Calculated properties

HSE run on InCrS3, P atom occupying a S lattice site (P_S) (next to 1 Cr and 2 In) in a sheet, 1/12 substitution (remark: doubtful) finished: conduction band minimum below the vacuum level = 6.18 eV
HSE run on BeHgZnS3(100) surface (Imm2, No. 44), 3.7 Å thick finished: calculated bandgap energy = 2.80 eV